Y11Ag4In9 (space group Cmmm, #65) by DFT-r2SCAN -> average Y Bader charge 1.51 e, average Ag Bader charge -1.46 e, average In Bader charge -1.19 e